We ran RPBE//r2SCAN+rVV10 on a neutral P atom on Si's site in clean arsenic-terminated silicon (001) surface, 2×1 (surface cell area 2.36 nm²) (remark: r2SCAN+rVV10 missed its lab check) and found that its E$_{seg}$, 9th → 2nd layer (negative if favorable) is 0.31 eV, its segregation energy from the ninth to the third atomic layer (between the dimer rows), negative if favourable is 0.28 eV, its ΔE(9→3) under a dimer row, negative when favorable is -0.09 eV, its E(layer 4, between dimer rows) − E(layer 9) is 0.21 eV, its layer-9-to-layer-4 segregation energy, beneath-dimer-row position, negative values favour segregation is -0.02 eV and its E$_{seg}$, 9th → 6th layer (negative if favorable) is 0.02 eV.

We ran HSE06-D3(BJ)//r2SCAN+rVV10 on a neutral C atom on Si's site in clean phosphorus-terminated silicon (001) surface, 2×1 (surface cell area 2.36 nm²) (remark: r2SCAN+rVV10 missed its lab check) and found that its E$_{seg}$, 9th → 2nd layer (negative if favorable) is 1.00 eV, its segregation energy from the ninth to the third atomic layer (between the dimer rows), negative if favourable is 0.92 eV, its ΔE(9→3) under a dimer row, negative when favorable is -1.15 eV, its E(layer 4, between dimer rows) − E(layer 9) is 0.52 eV, its layer-9-to-layer-4 segregation energy, beneath-dimer-row position, negative values favour segregation is -0.68 eV and its E$_{seg}$, 9th → 6th layer (negative if favorable) is -0.03 eV.

We ran ωB97M-V//r2SCAN+rVV10 on a neutral Ge atom on Si's site in clean Si(001)-2×1, with its top layer of As (2.36 nm² cell) (remark: r2SCAN+rVV10 missed its lab check) and found that its E$_{seg}$, 9th → 2nd layer (negative if favorable) is 0.03 eV, its segregation energy from the ninth to the third atomic layer (between the dimer rows), negative if favourable is -0.06 eV, its ΔE(9→3) under a dimer row, negative when favorable is 0.06 eV, its E(layer 4, between dimer rows) − E(layer 9) is -0.05 eV, its layer-9-to-layer-4 segregation energy, beneath-dimer-row position, negative values favour segregation is 0.04 eV and its E$_{seg}$, 9th → 6th layer (negative if favorable) is 0.00 eV.

When a neutral Sn atom on Si's site in clean germanium-terminated silicon (001) surface, 2×1 (surface cell area 2.36 nm²) is calculated with HSE06-D3(BJ)//r2SCAN+rVV10 (remark: r2SCAN+rVV10 missed its lab check), the E$_{seg}$, 9th → 2nd layer (negative if favorable) is -0.34 eV, the segregation energy from the ninth to the third atomic layer (between the dimer rows), negative if favourable is -0.25 eV, the ΔE(9→3) under a dimer row, negative when favorable is -0.06 eV, the E(layer 4, between dimer rows) − E(layer 9) is -0.20 eV, the layer-9-to-layer-4 segregation energy, beneath-dimer-row position, negative values favour segregation is 0.08 eV and the E$_{seg}$, 9th → 6th layer (negative if favorable) is -0.02 eV.

When a neutral Sn atom on Si's site in clean Si(001)-2×1, with its top layer of Sb (2.36 nm² cell) is calculated with r2SCAN+rVV10 (remark: this method missed its lab check), the E$_{seg}$, 9th → 2nd layer (negative if favorable) is -0.35 eV, the segregation energy from the ninth to the third atomic layer (between the dimer rows), negative if favourable is -0.30 eV, the E(layer 4, between dimer rows) − E(layer 9) is -0.21 eV, the layer-9-to-layer-4 segregation energy, beneath-dimer-row position, negative values favour segregation is 0.13 eV and the E$_{seg}$, 9th → 6th layer (negative if favorable) is -0.01 eV.

We ran HSE06-D3(BJ)//r2SCAN+rVV10 on a neutral C atom on Si's site in clean Si(001)-2×1, calculated in a cell of four dimers (1.18 nm² surface cell) (remark: r2SCAN+rVV10 missed its lab check; its electronic state is in doubt) and found that its segregation energy from the ninth atomic layer to the second atomic layer (negative if favourable) is -0.05 eV.

When a neutral Sb atom on Si's site in clean antimony-terminated silicon (001) surface, 2×1 (surface cell area 2.36 nm²) is calculated with HSE06-D3(BJ)//r2SCAN+rVV10 (remark: r2SCAN+rVV10 missed its lab check; its electronic state is in doubt), the E$_{seg}$, 9th → 2nd layer (negative if favorable) is -0.17 eV, the segregation energy from the ninth to the third atomic layer (between the dimer rows), negative if favourable is -0.02 eV, the E(layer 4, between dimer rows) − E(layer 9) is -0.05 eV, the layer-9-to-layer-4 segregation energy, beneath-dimer-row position, negative values favour segregation is 0.09 eV and the E$_{seg}$, 9th → 6th layer (negative if favorable) is -0.01 eV.

When a neutral P atom on Si's site in clean phosphorus-terminated silicon (001) surface, 2×1 (surface cell area 2.36 nm²) is calculated with r2SCAN+rVV10 (remark: this method missed its lab check), the E$_{seg}$, 9th → 2nd layer (negative if favorable) is 0.25 eV, the segregation energy from the ninth to the third atomic layer (between the dimer rows), negative if favourable is 0.26 eV, the ΔE(9→3) under a dimer row, negative when favorable is -0.48 eV, the E(layer 4, between dimer rows) − E(layer 9) is 0.15 eV, the layer-9-to-layer-4 segregation energy, beneath-dimer-row position, negative values favour segregation is -0.28 eV and the E$_{seg}$, 9th → 6th layer (negative if favorable) is -0.03 eV.

When a neutral Sn atom on Si's site in clean Si(001)-2×1, with its top layer of P (2.36 nm² cell) is calculated with r2SCAN+rVV10 (remark: this method missed its lab check), the segregation energy from the ninth atomic layer to the second atomic layer (negative if favourable) is -0.57 eV, the segregation energy from the ninth atomic layer to the third atomic layer (between the dimer rows) (negative if favourable) is -0.50 eV, the segregation energy from the ninth atomic layer to the fourth atomic layer (between the dimer rows) (negative if favourable) is -0.34 eV, the segregation energy from the ninth atomic layer to the fourth atomic layer (under a dimer row) (negative if favourable) is 0.28 eV and the segregation energy from the ninth atomic layer to the sixth atomic layer (negative if favourable) is -0.02 eV.

We ran r2SCAN+rVV10 on a neutral N atom on C's site in H-covered diamond(001)-2×1 (surface cell area 1.01 nm²) (remark: this method missed its lab check; a carrier lies partly on the slab's underside; includes a rearrangement of the surface) and found that its E$_{seg}$, 9th → 2nd layer (negative if favorable) is -0.44 eV, its segregation energy from the ninth to the third atomic layer (between the dimer rows), negative if favourable is -0.09 eV, its ΔE(9→3) under a dimer row, negative when favorable is -0.80 eV and its E(layer 4, between dimer rows) − E(layer 9) is -0.22 eV.

When a neutral In atom on Si's site in clean germanium-terminated silicon (001) surface, 2×1 (surface cell area 2.36 nm²) is calculated with rev-vdW-DF2//r2SCAN+rVV10 (remark: r2SCAN+rVV10 missed its lab check; may include the trapping of the dopant's carrier), the E$_{seg}$, 9th → 2nd layer (negative if favorable) is -0.96 eV, the segregation energy from the ninth to the third atomic layer (between the dimer rows), negative if favourable is -0.49 eV, the ΔE(9→3) under a dimer row, negative when favorable is -0.68 eV, the E(layer 4, between dimer rows) − E(layer 9) is -0.37 eV and the E$_{seg}$, 9th → 6th layer (negative if favorable) is -0.09 eV.

When a neutral C atom on Ge's site in clean Ge(001)-(2×1) under −3.0% biaxial strain (surface cell area 1.20 nm²) is calculated with rev-vdW-DF2//r2SCAN+rVV10 (remark: r2SCAN+rVV10 missed its lab check; includes a rearrangement of the surface), the E$_{seg}$, 9th → 2nd layer (negative if favorable) is -0.38 eV.